Simulation summary

DFT (PBEsol) predicts that Hg4S2SeTe in Cm (remark: without LO-TO splitting) has an ω_max(Γ) of 197 cm-1.